orthorhombic GeS (Pnma), sheet, 2-layer-thick film by GLLB-SC (remark: doubtful) -> electron effective mass m* 0.30 m_0